Computed values

Ba3AgCdS3F3 [Pmm2] / G0W0 with spin-orbit coupling / calculated energy gap: 2.92 eV